First-principles data

## SrAg2Ge2 in I4/mmm
r²SCAN + SOC results
remark: The undoped crystal's own electrons and holes change the coefficient by 10 μV/K or more up to 10²⁰ per cm³ at 300 K, up to 10²¹ at 600 K and up to 10²¹ at 900 K, and the second set's often at heavier doping and lower temperature too. Those values hang on the overlap, and on giving electrons and holes the same relaxation time. r2SCAN can close a real gap
intrinsic Seebeck coefficient along the a axis at 300 K: -2 μV K⁻¹
intrinsic Seebeck coefficient along the a axis at 600 K: -3 μV K⁻¹
intrinsic Seebeck coefficient along the a axis at 900 K: -3 μV K⁻¹
Seebeck coefficient along c at zero doping and T = 300 K: 6 μV K⁻¹
Seebeck coefficient along c at zero doping and T = 600 K: 11 μV K⁻¹
Seebeck coefficient along c at zero doping and T = 900 K: 15 μV K⁻¹